{"compound": "adsorbate-free Cu (111) facet", "system": "surface Cu atom (bonded to 9 Cu, and to S of the adsorbate; level with the adsorbate-free surface's top heavy atom; one of 3 alike) beside adsorbed atomic S, surface coverage 1.14 nm⁻²", "method": "r2SCAN on r2SCAN+rVV10 geometries", "ground-state partial charge on Cu from Bader analysis [e]": 0.13, "QTAIM charge of Cu in the presence of the core hole, including the hole's charge [e]": 0.62}